First-principles data

ditantalum pentoxide (Pmmn, no. 59), uniaxial strain ε = +1.5% along [001] by PBE → m<sub>h</sub>* (harmonic average over directions) 2.295 mₑ
NbTaNa<sub>2</sub>O<sub>6</sub> (P4/mmm, no. 123), (001) in-plane biaxial strain of -3% by PBEsol (remark: doubtful) → m<sub>h</sub>* (harmonic average over directions) 1.573 mₑ
AlInO<sub>3</sub> (R3c, no. 161), (0001) in-plane biaxial strain of +4.5% by PBE (remark: doubtful) → m<sub>h</sub>* (harmonic average over directions) 2.333 mₑ
Pb<sub>2</sub>ScSbO<sub>6</sub> (Fm-3m, no. 225) by r2SCAN+rVV10 (remark: doubtful) → m<sub>h</sub>* (harmonic average over directions) 0.886 mₑ
GeSi<sub>2</sub>O<sub>6</sub> (C222, no. 21), uniaxial strain ε = -0.5% along [001] by PBE (remark: doubtful) → m<sub>h</sub>* (harmonic average over directions) 2.843 mₑ
Ti<sub>2</sub>N<sub>2</sub>ClBr (Pmm2, no. 25) by r2SCAN (remark: doubtful) → m<sub>h</sub>* (harmonic average over directions) 0.351 mₑ
Li<sub>4</sub>AsH (I4<sub>1</sub>/a, no. 88) by LDA → m<sub>h</sub>* (harmonic average over directions) 1.010 mₑ
InSe, sheet, +0.75% biaxial strain in its plane by PBE → m<sub>h</sub>* (harmonic average over directions) 3.267 mₑ, strain-induced change in total energy 0.774 meV per atom, mean normal membrane stress (tension positive) 0.451 N/m
zirconium orthogermanate (Pmmn, no. 59) by PBE → m<sub>h</sub>* (harmonic average over directions) 1.794 mₑ
NbTaO<sub>5</sub> (Pmc2<sub>1</sub>, no. 26), (001) in-plane biaxial strain of -2.25% by r2SCAN (remark: doubtful) → m<sub>h</sub>* (harmonic average over directions) 4.287 mₑ
GeSiO<sub>4</sub> (P321, no. 150), at p = 3 GPa by BLYP → m<sub>h</sub>* (harmonic average over directions) 2.246 mₑ
CaRb<sub>2</sub>H<sub>4</sub> (I4/mmm, no. 139), under biaxial strain of -3% in the (110) plane, other dimensions fixed by PBEsol → m<sub>h</sub>* (harmonic average over directions) 1.201 mₑ, strain-induced change in total energy 6.343 meV per atom, average in-plane stress (tensile positive) -1.646 GPa